Calculated properties

Task: estimate the PBEsol result for W$_{3}$Cr (space group No. 65).
Answer: cell volume per atom 15 Å³ per atom

Q: What does PBEsol give for Ta$_{3}$Cr$_{2}$ (space group No. 139)?
A: The density of states N(E) averaged over approximately E$_{F}$ ± 0.2 eV is 1.124 states/eV per atom, the G$_{VRH}$ is 53.91 GPa, the VRH-averaged elastic modulus E is 149.9 GPa, the second-order elastic constant C$_{11}$ is 361.7 GPa, the second-order elastic constant C$_{12}$ is 156.3 GPa and the second-order elastic constant C$_{13}$ is 165.1 GPa.

Q: What does r2SCAN+rVV10 give for ZrV$_{4}$Mo (space group No. 216) (remark: doubtful: the average over energy may be far from the value at the Fermi level itself, and can even change the other way)?
A: The density of states N(E) averaged over approximately E$_{F}$ ± 0.2 eV is 1.387 states/eV per atom.

Task: estimate the rVV10 result for ordered CdI$_{0.5}$Cl$_{1.5}$ (space group No. 8).
Answer: compression modulus 21 GPa

Q: What does PET-OMAD-S (machine-learned potential) give for YScInN3 (space group P3m1) (-1% biaxial strain in the (0001) plane)?
A: The cell volume per atom is 12 Å³ per atom.

Task: estimate the GFN1-xTB (tight binding) result for ScAl$_{4}$As$_{5}$ (space group No. 82).
Answer: cell volume per atom 21 Å³ per atom

Task: estimate the r2SCAN+SOC result for L12 FeCu$_{3}$ (remark: not the ground state).
Answer: density of states N(E) averaged over approximately E$_{F}$ ± 0.2 eV 1.118 states/eV per atom, largest local spin magnetic moment μ$_{spin}$ 3.002 μ_B and largest absolute orbital contribution to an atom's magnetic moment 0.070 μ_B

Q: What does HSE06 give for LaInS2 (space group R-3m)?
A: The calculated band gap E$_{g}$ is 2.2 eV.